Simulation summary

[DFT-LDA] Sc3HfZr2Ir6 (Cmmm, No. 65) (remark: doubtful: it includes the strain energy of another functional's geometry): E_mix (ref. ScHfIr2 and ScZrIr2, both P4/mmm) = 1.928 meV atom⁻¹